Calculated properties

Compound  Case  Theory  Remark  Result
wet chemical oxidation of the Ge-Si bond in SiGe (cluster model Ge(OH)2F-SiH3) by aqueous H2O2  reactants plus 3 explicit H2O, etchant conc. 1 M, multistep oxidative route  ωB97M-V/SMD//B3LYP-D4  this method missed its lab check; no saddle was found, so a constrained structure stands in for it  electronic energy ΔE of the first TS (formation of the silicon-oxygen bond) with the isolated reactants as zero -13.7 kJ mol⁻¹
the aqueous cleavage of the Y-O bond of Y(OH)2(H2O)-OY(OH)2(H2O) (a cluster model of Y2O3) by H3PO4  3 further explicit waters, etchant at 1 mol/L, a path on which the metal first binds the new group  ωB97M-V/SMD//B3LYP-D4  this method missed its lab check; no saddle was found, so a constrained structure stands in for it; includes the metal's uptake of water; the metal may hold too few waters; forms with a further bridge, which can be much lower, were left out  electronic energy ΔE of the first TS (formation of the yttrium-oxygen bond) with the isolated reactants as zero -214.1 kJ mol⁻¹